Computed values

According to detailed balance with unit sticking on RPBE//rev-vdW-DF2, C2H2 adsorbed on Mo(110) (remark: the same calculation in rev-vdW-DF2 missed its lab check on binding energies) has a log10 of the rate constant for desorption in s⁻¹ at 200 °C of -18.9, a log10 of the rate constant for desorption in s⁻¹ at 300 °C of -12.6 and a log10 of the rate constant for desorption in s⁻¹ at 400 °C of -8.2.

At the r2SCAN+rVV10 level, wurtzite AlN with Lu on 8.33% of the cation sites ((0001) film at +3% biaxial strain, one quasi-random Al44Lu4N48 cell) (remark: not checked against measurements) shows a longitudinal bulk acoustic wave velocity along the c axis, open circuit of 8.91 km s⁻¹.

At the a collision-limit estimate on r2SCAN-D4//PBE0-D3(BJ) level, the gas-phase reaction Zn(NiPr2)2 → Zn(NiPr2) + NiPr2 (remark: not checked against measurements) shows a log₁₀ of the upper-bound high-pressure-limit rate coefficient in s⁻¹ at 200 °C of -10.6, a log₁₀ of the upper-bound high-pressure-limit rate coefficient in s⁻¹ at 300 °C of -5.1 and a log₁₀ of the upper-bound high-pressure-limit rate coefficient in s⁻¹ at 400 °C of -1.1.

At the ωB97M-V//r2SCAN+rVV10 level, the reaction O-H* + HfCp2Cl2 → O-Hf(C5H5)Cl2* + CpH (HfCp2Cl2 = dichlorobis(cyclopentadienyl)hafnium) at a full inhibitor layer of acetic acid (bound by AcOH + OH* → C2H3O2* + H2O; 3.4 per nm²) on amorphous SiO2 with 4.1 OH per 100 Å² of surface (1.45 nm² surface unit cell) (remark: not checked against measurements; one patch of a glass that a learned potential made; the slab has a lower form) shows an overall energy change of reaction from isolated reactants to isolated products of -0.37 eV.

According to HSE06, the v_N-v_Al complex in 2H-AlN (charge +1, spin 1/2, about C1 symmetry, nucleus: N with 3 Al at 1.79 to 1.82 Å, 3.4 Å from the atom with the most spin) (remark: the sign means little, as η is near 1) has a ¹⁴N nuclear quadrupole coupling constant of -0.28 MHz and a η_Q of 0.96.

At the RPBE//rev-vdW-DF2 level, an adlayer of TiCp on Si-terminated C54-TiSi2(111) (1.36 nm² surface supercell) (remark: not checked against measurements; lies above a mixture of thinner and denser layers in rev-vdW-DF2) shows an adsorbate formation energy averaged over the layer, 3.7 nm⁻², with chemical potentials set by Ti(s), CH4(g) and H2(g) of 5.50 eV.

According to optB88-vdW//rev-vdW-DF2, *RuO2 → *RuO + *O on Ru(0001) predosed with carbon to 3.9 atoms nm⁻² (1.02 nm² surface supercell) (remark: the same calculation in rev-vdW-DF2 missed its lab check on clean surfaces' barriers; the search may have missed a lower arrangement of the layer) has a forward activation barrier from the adsorbed reactant of 0.37 eV.

At the rev-vdW-DF2 level, P in place of one Ta atom 4.0 Å below the Al-terminated Al3Ta(110) surface (P relaxes off the site) shows a h_P above the clean-surface top atomic plane of -2.51 Å, an off-centre displacement of the phosphorus atom of 1.46 Å, a d_min(P–Al) of 2.45 Å, a d_min(P–Ta) of 2.89 Å, a Bader net atomic charge Q(P) of -1.74 e and a maximum relaxation distance of any host atom of 0.99 Å.

At the HSE06 on r2SCAN geometries level, an In atom (neighbours O at 2.12, 2.15, 2.24 and 2.44 Å; nearest metal Ga at 2.96 Å; 2.63 Å from the defect) with the most spin in its sphere at an O vacancy holding one H (charge 0; as H on metal; the missing O was bonded to 1 Ga and 2 Zn; nearest metals Ga at 1.7 Å, Zn at 2.1 Å, In at 2.6 Å, Zn at 3.0 Å and Zn at 3.4 Å) in amorphous InGaZnO4 (remark: not checked against measurements; a learned potential made the glass; this method's Ga and In couplings were 30 to 70% too small in two measured radicals; the isotropic part lacks core polarization; this form is never the stable one in HSE06) shows a ¹¹⁵In hyperfine tensor average (A_xx + A_yy + A_zz)/3 of 7978 MHz, a ¹¹⁵In hyperfine coupling tensor principal component (smallest in magnitude) of 7899 MHz, an intermediate-magnitude principal value of the ¹¹⁵In hyperfine tensor of 7907 MHz and a ¹¹⁵In hyperfine coupling tensor principal component (largest in magnitude) of 8128 MHz.

According to GGA-PBEsol, the tetragonal (P42/nmc) phase of Hf0.5Zr0.5O2 doped with Al on 6.25% of cation sites, with 1.56% of the O sites vacant for charge compensation (on a (001) polar-phase template at -3% epitaxial strain, in its own energetically favored orientation, one Hf15Zr15Al2O63 quasirandom configuration) (remark: the same calculation in r2SCAN+rVV10 missed its lab check; the tetragonal cell is distorted, and is tetragonal only on average) has an energy referenced to the polar Pca21 film of -19.9 meV per formula unit.

According to r2SCAN-D4//PBE0-D3(BJ), the gas-phase reaction Pt(PMe3)3 → Pt(PMe3)2 + PMe3 (remark: not checked against measurements) has a BDE at 298 K of 104.0 kJ mol⁻¹.

At the HSE06 on r2SCAN+rVV10 geometries level, monolayer NbOCl2 in the NbOI2 structure (+1% equibiaxial strain, relaxation seeded with a polar structure) (remark: not checked against measurements) shows an in-plane dipole moment per unit area (2D polarization) of 169 pC/m and an effective charge per metal atom averaged over the polar displacement of 9.2 e.